ZrO$_2$ (polar orthorhombic, Pca2_1) with La on 6.25% of cation sites and O-site vacancies of which 1.56% of O sites are compensating and 3.12% uncompensated, fully relaxed Zr$_{30}$La$_2$O$_{61}$ supercell, one special quasi-random structure by HSE06 (remark: not checked against measurements) => theoretical band-gap energy (counting any defect levels) 1.06 eV
gas-phase ion-pair formation e⁻ + RhCp(C2Me2)(CO) → RhCp(CO)⁻ + MeC≡CMe⁺ + e⁻, C2Me2: 2-butyne by PBE0-D3(BJ)//ωB97X-D3(BJ) (remark: not checked against measurements) => thermochemical threshold E$_{th}$(0 K) 9.55 eV
[VO(O$_2$)(OH)$_2$]⁻(aq), roughly square pyramidal, singlet, ligand bound by 2 O; ligand, in any protonation state: peroxide by ωB97M-V/SMD//B3LYP-D4 with 12 explicit outer waters => Σq_IAO(outer H2O) -0.14 e
AlH$_3$/Al$_3$Ti(110) (Al-terminated) by RPBE//rev-vdW-DF2 (remark: the same calculation in rev-vdW-DF2 missed its lab check on binding energies) => ΔG of adsorption at 200 °C and a pressure of 10 Pa, harmonic adsorbate model -0.33 eV, ΔG of adsorption at 300 °C and a pressure of 10 Pa, harmonic adsorbate model -0.08 eV, ΔG of adsorption at 400 °C and a pressure of 10 Pa, harmonic adsorbate model 0.16 eV
amorphous SiO$_2$ with 4.1 OH/nm², reaction O-H* + Mo(NtBu)2(NMe2)2 → O-Mo(NtBu)2(NMe2)* + HNMe2 (Mo(NtBu)2(NMe2)2 = bis(tert-butylimido)bis(dimethylamido)molybdenum) at a full inhibitor layer of trimethoxy(propyl)silane (bound by Si(nPr)(OMe)3 + H* → SiC5H13O2* + CH4O; 2.8 per nm²), less one molecule per cell,, 1.45 nm² slab cell, gas phase at 10 Pa by transition-state theory on HSE06-D3(BJ)//r²SCAN+rVV10 (remark: not checked against measurements; one patch of a glass that a learned potential made; the slab has a lower form; with estimated vibrations) => Arrhenius activation energy E$_a$ with the adsorbed state as initial state, T = 250 °C 0.90 eV, base-10 logarithm of the unimolecular rate constant from the adsorbed state in s⁻¹ at 250 °C 1.3, log10 k$_r$ (reverse reaction, k$_r$ in s⁻¹) at 250 °C 7.7, Arrhenius activation energy for desorption of the gaseous product at 250 °C 0.84 eV, log10 of the desorption rate constant of the gaseous product in s⁻¹ at 250 °C 11.5, lg of the reactive collision probability at the surface at 250 °C -9.9
gas-phase dissociative electron attachment e⁻ + mmp → CH3OCH2C(O)CH3⁻ + CH3, parent molecule: 1-methoxy-2-methyl-2-propoxyl radical by B2GP-PLYP-D3(BJ)//ωB97X-D3(BJ) (remark: not checked against measurements) => thermochemical threshold E$_{th}$(0 K) 0.76 eV
amorphous HfO$_2$ with 6.7 OH groups/nm², N atom (bonded to 2 H and N; accepting an H bond from O, donating an H bond to O) of intact adsorbed N2H4, coverage = 0.84/nm2 by HSE06 ΔSCF on r²SCAN+rVV10 geometries (remark: not checked against measurements; one small patch, and a learned potential made the glass) => chemical shift ΔE$_b$ of the nitrogen 1s binding energy relative to nitrogen bonded to 2 hydrogen atoms and to nitrogen in N$_2$H$_4$ vapour -0.47 eV
SiO(H$_2$SiO$_4$)(OH)$_2$²⁻ ion in water solution, tetrahedral, singlet, ligand bound by 1 O, protonated at O ×2; ligand, in any protonation state: silicate by B3LYP-D4/C-PCM with no outer waters => O–H bond length of the H with the most positive partial charge 0.968 Å, zero-point energy 180.5 kJ mol⁻¹, coordination number of the Si center 4
iridium (space group Fm$\bar{3}$m), unsupported (111) film with a thickness of 1.11 nm, made, 5 atomic layers thick, top surface covered by an ordered fluorine overlayer at 7.8 atoms nm⁻², T = 300 K, current ∥ [10$\bar{1}$] by r²SCAN (remark: not checked against measurements) => ballistic conductance normalised to width 20.8 G₀/nm, ballistic conductance per unit cross-sectional area 1.45 ×10¹⁵ S/m², ratio of ballistic conductance per cross-sectional area to that of the bulk 0.721, electrical conductivity normalized to the bulk value for the same constant relaxation time 0.504
initially bare Si(100), with buckled dimers (p(2×2)), after adsorbing 16.9 F per nm², removal of one surface atom as SiF4(g), 1.18 nm² cell by HSE06//r²SCAN+rVV10 (remark: not checked against measurements; a rebuilt layer, which a real surface needn't reach; an upper bound) => E$_{rem}$, lowest value among the sites found, any ligands sourced from the surface 1.00 eV
H interstitial at Si$_3$N$_4$/polar GaN interfaces, 0.0 Å into the amorphous Si3N4 from interface 2, the N face, (000-1), of GaN against Si3N4, bonded to 1 N at charge +1, bonded to 1 N at charge -1 by HSE06 (remark: one site in one model; one charge is only metastable; the defect moves or rebonds away from this site; the H stays a proton, with its electrons on the stack's own atoms; this method missed its lab check) => thermodynamic charge transition level ε(+1/0) referenced to the GaN valence band maximum 3.25 eV, thermodynamic transition level (+1/0), energy below the conduction band edge of GaN -0.04 eV, defect level (+1/0) above E$_V$ of a-Si$_3$N$_4$ 2.96 eV, E$_c$ − E(+1/0), amorphous Si$_3$N$_4$ 1.48 eV
gaseous Y(SH)3, name: tris(sulfanyl)yttrium by binary-encounter-Bethe (BEB) theory on Hartree-Fock orbitals with an ωB97M-V threshold (remark: not checked against measurements; Hartree-Fock's electronic state may differ from DFT's) => peak total electron-impact ionisation cross-section 16.2 Å², electron energy at the ionization cross section maximum 61 eV
the transition state of the gas-phase ligand exchange ZnCl2 + SiH2Cl2 → ZnHCl + SiHCl3, singlet path by ωB97X-D3(BJ) => breaking Zn–Cl bond length 2.42 Å, Mayer bond order for the Zn-Cl bond being cleaved 0.44, breaking Si–H bond length 1.62 Å, Mayer bond order for the Si-H bond being cleaved 0.53, Zn···H separation in the nascent bond 1.73 Å, Mayer bond order (MBO) of the Zn–H bond being formed 0.40
(312) twin boundary in MnP-type NiSi by RPBE (remark: not checked against measurements; a lower structure may exist) => σ$_{GB}$ (grain boundary energy) 0.951 J/m²
SiFCH3 adsorbed on Si-terminated C54-TiSi2(111) by optB88-vdW//rev-vdW-DF2 (remark: the same calculation in rev-vdW-DF2 missed its lab check) => formation energy ΔE$_f$ with respect to gaseous CH$_4$, SiH$_4$, HF and H$_2$ -1.40 eV
Ta substituting for one Ti atom at a depth of 4.5 Å in Ti(0001) by RPBE on rescaled rev-vdW-DF2 geometries (remark: the same calculation in rev-vdW-DF2 missed its lab check on pure metals; magnetic, but relaxed without spin) => substitutional energy of Ta at the Ti site (μ_Ta and μ_Ti from the pure solids) 0.29 eV